trigonal HgZn₃Se₃Te [P3m1], S_{Te} center, 1 in every 4 substituted
functional: AM05
calculated ε(lowest unoccupied) − ε(highest occupied): 0.000 eV

triclinic In₃Al₃P₄Sb₂ [P1], neutral Oᵢ center, 24-atom simulation cell
functional: rev-vdW-DF2
calculated ε(lowest unoccupied) − ε(highest occupied): 0.173 eV

Cs2GeAs2 [Ibam], Te substituting for As, 1 in 12
functional: DD-PBE0
calculated ε(lowest unoccupied) − ε(highest occupied): 0.842 eV
net magnetic moment of the simulation cell (spin only): 1 Bohr magnetons
largest single-site spin moment (m_max): 0.120 Bohr magnetons

rhombohedral Bi₂Sb₂S₃ [R3̄m]
functional: DFT-LDA
calculated ε(lowest unoccupied) − ε(highest occupied): 0.000 eV

triclinic ReSi₅N₈ [P1], middle impurity pair
functional: r²SCAN+rVV10
calculated ε(lowest unoccupied) − ε(highest occupied): 0.722 eV

trigonal Bi₃Te₂S [P3̄m1], Se_{Te} center (6-fold site), doped with 25% selenium
functional: HSE06+D3(BJ)
calculated ε(lowest unoccupied) − ε(highest occupied): 0.141 eV

rhombohedral CuInSi₂O₆ [R3], Ag_{Cu} center, 1 in every 4 substituted
functional: hybrid DFT (HSE06)
calculated ε(lowest unoccupied) − ε(highest occupied): 1.939 eV

triclinic In₂Ta₂CO₇ [P1], well-separated dopants
functional: LC-ωPBE
calculated ε(lowest unoccupied) − ε(highest occupied): 6.234 eV

monoclinic ordered GaP₀.₂₅As₀.₇₅ [Pm], neutral V_{P} center (site 1 of 2), 32-atom simulation cell
functional: SG4
calculated ε(lowest unoccupied) − ε(highest occupied): 0.000 eV

Cs2Cu3HfF12 [R-3m]
functional: r²SCAN0
remark: not the ground state
calculated ε(lowest unoccupied) − ε(highest occupied): 6.081 eV
largest single-site spin moment (m_max): 0.870 Bohr magnetons

orthorhombic In₄NP₃ [Pmm2], neutral P_{N} center, 32-atom simulation cell
functional: DFT (PBEsol)
calculated ε(lowest unoccupied) − ε(highest occupied): 0.000 eV

orthorhombic Pb₅S₃SeTe [Imm2]
functional: DD-r²SCANH+SOC
calculated ε(lowest unoccupied) − ε(highest occupied): 0.123 eV

monoclinic Cd₃HgZn₂Te₆ [Pm], Sb_{Te} center (next to 1 Cd and 3 Zn), 1 in every 12 substituted
functional: DFT-LDA
calculated ε(lowest unoccupied) − ε(highest occupied): 0.000 eV

orthorhombic FrRbSb₃ [Fmmm], neutral V_{Sb} center (site 1 of 2), 30-atom simulation cell
functional: DFT (r2SCAN)
calculated ε(lowest unoccupied) − ε(highest occupied): 0.000 eV

orthorhombic CuSiO₃ [Pmma]
functional: HSE06+D3(BJ)
remark: not the ground state
calculated ε(lowest unoccupied) − ε(highest occupied): 3.820 eV
largest single-site spin moment (m_max): 0.777 Bohr magnetons

tetragonal HfSiC₂ [P4̄m2]
functional: r²SCAN+rVV10
calculated ε(lowest unoccupied) − ε(highest occupied): 0.000 eV

orthorhombic HfPtGe [Pnma], Ga_{Ge} center, 1 in every 8 substituted
functional: DFT (PBEsol)
calculated ε(lowest unoccupied) − ε(highest occupied): 0.000 eV

InGaO₃ II, Pd_{In} center, 1 in every 8 substituted
functional: hybrid DFT (HSE06)
calculated ε(lowest unoccupied) − ε(highest occupied): 1.986 eV
net magnetic moment of the simulation cell (spin only): 1 Bohr magnetons
largest single-site spin moment (m_max): 0.630 Bohr magnetons

monoclinic InGa₂Al₃Sb₆ [Cm], neutral Hᵢ center, 36-atom simulation cell
functional: optB88-vdW
calculated ε(lowest unoccupied) − ε(highest occupied): 0.000 eV

orthorhombic Ga₂Al₃P₃Sb₂ [Imm2], neutral V_{Sb} center, 30-atom simulation cell
functional: TASK
calculated ε(lowest unoccupied) − ε(highest occupied): 0.000 eV

monoclinic ordered Ge₂.₅Si₄.₅C [Pm], neutral V_{Si} center (site 8 of 9), 32-atom simulation cell
functional: rev-vdW-DF2
calculated ε(lowest unoccupied) − ε(highest occupied): 0.000 eV

tetragonal BaZrO₃ [I4/mcm], vanadium at the Zr position, 1 in every 8 substituted
functional: DD-r²SCANH
calculated ε(lowest unoccupied) − ε(highest occupied): 3.954 eV
net magnetic moment of the simulation cell (spin only): 1 Bohr magnetons
largest single-site spin moment (m_max): 0.876 Bohr magnetons

rhombohedral Ga₇N₄P₃ [R3m]
functional: hybrid DFT (HSE06)
calculated ε(lowest unoccupied) − ε(highest occupied): 0.000 eV

trigonal MgCd₅S₂Te₄ [P3m1], Sb_{Te} center (site 3 of 4), 1 in every 12 substituted
functional: hybrid DFT (HSE06)
calculated ε(lowest unoccupied) − ε(highest occupied): 0.000 eV